Computed values

We ran DFT-PBEsol on Hf2Ta3Rh (space group R-3m) and found that its ρλ figure of merit for basal-plane transport is 24.12 10⁻¹⁶ Ω m², its c-axis resistivity–mean free path product is 14.86 10⁻¹⁶ Ω m², its Poisson's ratio νH in the Hill approximation is 0.318, its longitudinal sound velocity vl (polycrystalline) is 4.411 km/s, its speed of sound (shear waves, polycrystal) is 2.279 km/s and its Debye characteristic temperature from elastic data is 286.9 K. When V2Ru3Cu (space group P4/mmm) is calculated with DFT-PBEsol, the ρλ figure of merit for basal-plane transport is 13.66 10⁻¹⁶ Ω m², the c-axis resistivity–mean free path product is 20.80 10⁻¹⁶ Ω m², the Poisson's ratio νH in the Hill approximation is 0.316, the longitudinal sound velocity vl (polycrystalline) is 6.375 km/s, the speed of sound (shear waves, polycrystal) is 3.308 km/s and the Debye characteristic temperature from elastic data is 469.9 K.